{"formula": "NbAs(1 1 0)", "sg": "I4_1md, tetragonal", "case": "4.9 Å thick film", "xc": "PBEsol", "workfunction [eV]": 4.71}
{"formula": "Hf4PtCd(1 0 0)", "sg": "C2/m, monoclinic", "case": "5.8 Å thick film", "xc": "PBEsol", "workfunction [eV]": 4.01}
{"formula": "GaP", "case": "thin film exposing the (0001) face, approximately 13 Å thick, with Al on the outermost Ga sites", "xc": "PBE", "workfunction [eV]": 4.37}
{"formula": "GeSSe", "sg": "P3m1", "case": "sheet, 2 layers", "xc": "PBE+D3(BJ)", "remark": "doubtful", "workfunction [eV]": 5.92}